First-principles data

r2SCAN predicts that SmHfZr₄GeNbO₁₆ (P222₁) has a volume of 12 Å³ per atom.

r²SCAN+U predicts that MoF₃ (P6₃22) (temperature: 300) has a share of the heat-carrying phonons' scattering that is by four-phonon collisions at 300 K by the Boltzmann equation in r2SCAN+U of 12.0 % and a free path beyond which half of the heat is carried at 300 K by the Boltzmann equation in r2SCAN+U of 34.1 nm.

r2SCAN predicts that Y5Ga2Pb13 (I4/m) (no spin) has a density of 9.89 g/cm³, a cohesive energy of 3.52 eV/atom and a states at Fermi level of 0.569 per eV per atom.

r²SCAN+rVV10 predicts that PtSb₂Te₅ (P3̄m1) has a formation energy of -0.2 eV per atom.

PBEsol predicts that Ni₃CuGe₂ (P6/mmm) has a magnetic moment of 0.0 μB per atom.

r²SCAN+rVV10 gives a (101̄4) slab of SiSF₈ (R3) (remark: may be polar) a surface energy of 0.2 J/m².

r2SCAN gives TiNbRe2 (Fm-3m) a shear modulus of 118 GPa and a Young's modulus of 308 GPa.

r²SCAN+rVV10 predicts that Sc₃Se₄ (Cmmm) has a density of 4.77 g/cm³, an energy above competing phases of -10 meV/atom, a cohesive energy of 5.33 eV/atom and a states at Fermi level of 0.29 per eV per atom.